r²SCAN gives a (110)-oriented surface of tetragonal intermetallic Sc$_5$Pt$_4$Ga (P4/mmm, tetragonal) (9.3 Å thick layer) a specific surface energy of 1.25 J/m2.

r²SCAN+rVV10 predicts that Au$_{Zn}$ in tetragonal intermetallic Ti$_3$WZn$_2$ (P4/mmm, tetragonal) (site fraction 1/8) has a ΔE$_{sub}$ of -0.44 eV.

HSE06+D3(BJ) gives a two-dimensional (2D) nanosheet of monoclinic Sn$_3$Ti$_2$SSe$_9$ (Cm, monoclinic) (N = 2 layers) a DOS within ~0.2 eV of E$_F$ of 0.172 states/eV per atom.

DFT-LDA gives a (001)-oriented surface of orthorhombic intermetallic Au$_4$Ag$_3$ (Immm, orthorhombic) (10.0 Å thick layer) an E$_{vac}$ − E$_F$ of 5.24 eV.

TPSS gives orthorhombic ordered Sc$_2$Sn$_{0.5}$Ge$_{0.5}$O$_2$ (Cmmm, orthorhombic) (remark: doubtful: it includes the strain energy of another functional's geometry) a mixing enthalpy with respect to I4/mmm Sc$_2$SnO$_2$ and I4/mmm Sc$_2$GeO$_2$ of 2.387 meV/atom.

optB88-vdW predicts that orthorhombic SnGaPtBaGe (Aem2, orthorhombic) has a calculated E$_g$ of 0.00 eV.

GGA-PBEsol gives a (110)-oriented surface of orthorhombic ordered Ga$_{0.5}$Al$_{0.5}$As$_{0.5}$Sb$_{0.5}$ (Pmc2$_1$, orthorhombic) (14.4 Å thick layer) a specific surface energy of 0.53 J/m2.

EV93 gives Sc6SiS5 (C2/m) a DOS within ~0.4 eV of E$_F$ of 0.442 states/eV per atom.

r²SCAN+rVV10 predicts that hexagonal intermetallic Sc$_2$CoAl$_3$ (P6$_3$/mmc, hexagonal) has a DOS within ~0.4 eV of E$_F$ of 0.632 states/eV per atom.

mBEEF gives trigonal intermetallic Zr$_2$Pd$_4$ZnAl (P$\bar{3}$m1, trigonal) a DOS within ~0.4 eV of E$_F$ of 0.553 states/eV per atom.

r²SCAN gives V$_{Ta}^{×}$ (site 3 of 7) in orthorhombic intermetallic Ta$_{13}$Cr$_3$ (Amm2, orthorhombic) (supercell size: 32 atoms) a mean outward NN displacement Δr around the defect of -0.035 Å and a displacement d$_{max}$ of the most displaced host atom of 0.189 Å.

rVV10 predicts that monoclinic SnTeS$_4$ (C2/m, monoclinic) (remark: doubtful) has a m$_h$* (harmonic average over directions) of 0.669 mₑ.

GGA-PBEsol gives a (100)-oriented surface of tetragonal ordered Sr$_{0.5}$Ca$_{0.5}$TiO$_3$ (I$\bar{4}$2m, tetragonal) (10.8 Å thick layer) a VBM depth below vacuum of 6.33 eV.

mBEEF predicts that a (010)-oriented surface of monoclinic barium carbide BaC$_2$ (C2/c, monoclinic) (9.4 Å thick layer) has a VBM depth below vacuum of 4.40 eV.

HSE predicts that In substituting for Hg in CuHgF5 (P-1) (1 in 4) (remark: doubtful) has a calculated widest gap in the density of states around E$_F$ of 1.924 eV.

r²SCAN predicts that MgV4AlC2 (P-6m2) has an a of 2.917 Å, a lattice parameter c of 13.57 Å, a calculated density of 4.633 g/cm3, a mean nearest-neighbour distance of 2.210 Å and a shortest interatomic contact of 1.994 Å.

GAM predicts that a (100)-oriented surface of orthorhombic barium zinc oxide BaZnO$_2$ (Pna2$_1$, orthorhombic) (12.6 Å thick layer) has a calculated direct band gap of 1.778 eV.

optB86b-vdW gives tetragonal magnesium silver titanium selenide MgAg$_2$TiSe$_4$ (I$\bar{4}$, tetragonal) a m$_h$* (harmonic average over directions) of 0.910 mₑ.

r²SCAN gives a (001)-oriented surface of monoclinic nickel tungsten oxide NiWO$_4$ (P2$_1$/c, monoclinic) (10.0 Å thick layer) a magnetization M of 0.33 μ_B/atom.

HSE03 gives Ba3Al5 (P63/mmc) a DOS within ~0.4 eV of E$_F$ of 0.394 states/eV per atom.

CHGNet 0.3.0 (machine-learned potential) predicts that the (001) surface of Gd2S3-type Y2O3 (Pnma) (19.2 Å film) has a specific surface energy of 1.31 J/m2. In the lab, Y2O3 (cubic, Ia-3) shows a mean surface energy of 1.66 J/m² (surface enthalpy).

HSE predicts that a (100)-oriented surface of orthorhombic silver indium sulfide AgInS$_2$ (Pmn2$_1$, orthorhombic) (6.2 Å thick layer) has an electron affinity of 4.13 eV.

GGA-PBEsol predicts that orthorhombic ordered Hf$_2$Ir$_2$CoNiAl$_{0.5}$Ga$_{1.5}$ (Fmm2, orthorhombic) has a formation enthalpy of -0.70 eV atom⁻¹.

r²SCAN predicts that Ba$_{Sr}$ in orthorhombic strontium calcium zinc phosphide SrCaZnP$_2$ (Cmc2$_1$, orthorhombic) (site fraction 1/6) has a calculated widest gap in the density of states around E$_F$ of 1.131 eV and a calculated highest occupied to lowest unoccupied eigenvalue gap of 1.131 eV.

HSE predicts that monoclinic intermetallic Y$_3$Zn$_2$Ga (C2/m, monoclinic) has a calculated E$_g$ of 0.00 eV.

GGA-PBEsol gives Mn$_{Fe}$ (site 3 of 4) in tetragonal intermetallic Fe$_9$CoPt$_2$ (P4/mmm, tetragonal) (site fraction 1/18) a DOS within ~0.4 eV of E$_F$ of 0.845 states/eV per atom, a spin polarisation in the vicinity of the Fermi level of -27.02 %, a net spin magnetisation per cell of 53.5 Bohr magnetons and a maximum spin magnetic moment on a single atom of 3.188 Bohr magnetons.

DFT-LDA gives the (100) surface of PuPd2Si2 (I4/mmm) (8.1 Å film) (remark: not the ground state) a magnetization M of 1.10 μ_B/atom.

r²SCAN predicts that monoclinic intermetallic Mn$_7$FePd$_6$Ni$_2$ (C2, monoclinic) (remark: not the ground state; doubtful: it relaxed to a cell whose proportions differ from the given one's by over 8%) has a magnetization M of 2.27 μ_B/atom.

HSE predicts that the (100) surface of Al5P2AsSb2 (Imm2) (8.2 Å film) has a specific surface energy of 0.71 J/m2.

HSE06+D3 gives ZrPt2Se5Te (Cm) a calculated direct band gap of 1.105 eV.

HSE predicts that a (100)-oriented surface of tetragonal intermetallic Ti$_2$TaNi$_2$Al$_5$ (P4/mbm, tetragonal) (17.2 Å thick layer) has a calculated E$_g$ of 0.00 eV.

GGA-PBEsol predicts that tetragonal ZnNaAsO$_4$ (I$\bar{4}$, tetragonal) has a static k value of 7.2.